Simulation summary

Zn2SiO4-V (Imma, no. 74) by r²SCAN-L (remark: doubtful: it includes the strain energy of another functional's geometry) → enthalpy of formation -2.1 eV per atom [lab value: Zn2SiO4 (R-3): formation enthalpy -391.3 kcal/mol (298 K)]
TlFr4Br5 (I4, no. 79) by DFT (r2SCAN) → enthalpy of formation -1.8 eV per atom
rock salt BaO (Fm-3m, no. 225) by r²SCAN+D3(BJ) → enthalpy of formation -2.9 eV per atom [lab value: formation enthalpy -132.3 kcal/mol, or -2.869 eV/atom (298 K)]
In4Sc4Y5 (I4/m, no. 87) by vdW-DF3-opt1 (remark: doubtful: it includes the strain energy of another functional's geometry) → enthalpy of formation -0.4 eV per atom
ordered Cd0.6Zn0.4Se0.2Te0.8 (Imm2, no. 44) by MS0 (remark: doubtful: it includes the strain energy of another functional's geometry) → enthalpy of formation -0.5 eV per atom
YSiO (R-3m, no. 166) by DFT-PBEsol → enthalpy of formation -2.2 eV per atom
In3GaAl2P6 (Cm) by DFT (LDA) (remark: doubtful: it includes the strain energy of another functional's geometry) → enthalpy of formation -0.4 eV per atom
GeSbTe3 (P21/m, no. 11), two-dimensional crystal, 1-layer by hybrid DFT (HSE06) (remark: doubtful: it includes the strain energy of another functional's geometry) → enthalpy of formation 0.0 eV per atom
Pb5SnS3Te3 (Cm, no. 8) by DFT (LDA) (remark: doubtful: it includes the strain energy of another functional's geometry) → enthalpy of formation -0.4 eV per atom
TaLaSr2O6 (C2/m, no. 12) by DFT (LDA) (remark: doubtful: it includes the strain energy of another functional's geometry) → enthalpy of formation -3.4 eV per atom
Ti7C2N5 (R-3m, no. 166) by DFT (r2SCAN) → enthalpy of formation -1.7 eV per atom
half-Heusler IrTiAs by r²SCAN-L → enthalpy of formation -0.9 eV per atom
Zn2AgMg5 (I4/mcm, no. 140) by hybrid DFT (HSE06) → enthalpy of formation -0.1 eV per atom
ZnCaS2 (Pmmn, no. 59) by WC → enthalpy of formation -1.4 eV per atom
Ge2SnF8 (C2/m) by hybrid DFT (HSE06) (remark: doubtful: it includes the strain energy of another functional's geometry) → enthalpy of formation -2.3 eV per atom
Sn2TaS6 (C2/m, no. 12) by BEEF-vdW (remark: doubtful: it includes the strain energy of another functional's geometry) → enthalpy of formation -0.6 eV per atom
B4PAsSb2 (R3m, no. 160) by hybrid DFT (HSE06) (remark: doubtful: it includes the strain energy of another functional's geometry) → enthalpy of formation 0.1 eV per atom
Ir6Rh6TiAl3 (Fmm2) by PET-OMAD-S (machine-learned potential) → enthalpy of formation -0.5 eV per atom
Al5Sc4Mg (P4/mmm, no. 123) by SOGGA (remark: doubtful: it includes the strain energy of another functional's geometry) → enthalpy of formation -0.3 eV per atom
NiRuWSi3 (R3m, no. 160) by DFT-PBEsol → enthalpy of formation -0.2 eV per atom
B1 ZnO by DFT (r2SCAN) → enthalpy of formation -1.6 eV per atom [lab value: ZnO (P63mc): formation enthalpy -348.28 kJ/mol (298.15 K)]
UMoC2 (Pnma) by PET-OMat-S (machine-learned potential) → enthalpy of formation -0.4 eV per atom
MoNb3Ta (P-1, no. 2) by optB88-vdW (remark: doubtful: it includes the strain energy of another functional's geometry) → enthalpy of formation -0.1 eV per atom
ordered YIn0.75Ga0.25Al2 (I4/mmm, no. 139) by DFT (LDA) (remark: doubtful: it includes the strain energy of another functional's geometry) → enthalpy of formation -0.5 eV per atom
AgMgRbTe2 (I-4m2, no. 119) by r²SCAN+SOC (remark: doubtful: it includes the strain energy of another functional's geometry) → enthalpy of formation -0.9 eV per atom
PtCaSi (Pnma, no. 62) by r²SCAN+SOC (remark: doubtful: it includes the strain energy of another functional's geometry) → enthalpy of formation -1.0 eV per atom
ZrK2F6 (C2/c, no. 15) by DFT (LDA) (remark: doubtful: it includes the strain energy of another functional's geometry) → enthalpy of formation -3.6 eV per atom
CeNi2Si2 (I4/mmm) by DFT-PBEsol → enthalpy of formation -0.8 eV per atom
AlAu2Zr3 (Fd-3m, no. 227) by PET-OMat-S (machine-learned potential) → enthalpy of formation -0.5 eV per atom
ScYLa2 (R3m, no. 160) by DFT (r2SCAN) → enthalpy of formation 0.1 eV per atom
vacancy-ordered double perovskite SnCs2Br6 by r²SCAN+D3(BJ) (remark: doubtful: it includes the strain energy of another functional's geometry) → enthalpy of formation -1.6 eV per atom
RhCo4SrP2 (Immm, no. 71) by PET-OMat-S (machine-learned potential) → enthalpy of formation -0.5 eV per atom